Calculated properties

When Br6CrGaIn2 (R-3) is calculated with r²SCAN+U+rVV10, the energy above hull is 93 meV/atom and the density is 4.59 g/cm³.
We ran r²SCAN+rVV10 on PtCrSe4 (C2/m) and found that its largest spin moment within a sphere is 2.77 μB.
We ran r2SCAN on CaLa2NiSr (P4/mmm) and found that its colour CIELAB (L*) is 81, its colour CIELAB (a*) is 1, its colour CIELAB (b*) is 6 and its colour CIELAB (C*) is 6.
We ran r2SCAN on CoNSr2Zn (P4/mmm) and found that its mean Bader charge (Sr) is 1.29 e, its mean Bader charge (Co) is 0.03 e, its mean Bader charge (Zn) is -1.07 e and its mean Bader charge (N) is -1.54 e.